Computed values

a-SiO2 with a surface OH coverage of 4.1 per nm², MoO2Cl2 adsorbed on a full inhibitor layer of hexamethyldisilazane (bound by SiMe3(NHSiMe3) + H* → SiC3H9* + SiC3H11N; 2.8 per nm²), less one molecule per cell,, 1.45 nm² of surface per supercell
functional: rev-vdW-DF2//r2SCAN+rVV10
remark: not checked against measurements; one patch of a glass that a learned potential made; the slab has a lower form
molecular adsorption energy (negative if bound): -0.45 eV

a-Si3N4 with 4.3 NH2/nm² and 4.3 NH/nm², HfCl4 adsorbed on a full inhibitor layer of pivalic acid (bound by tBuCOOH + NH2* → C5H9O2* + NH3; 3.4 per nm²), 1.16 nm² of surface per supercell
functional: ωB97M-V//r2SCAN+rVV10
remark: not checked against measurements; one patch of a glass that a learned potential made; the slab has a lower form
molecular adsorption energy (negative if bound): -0.44 eV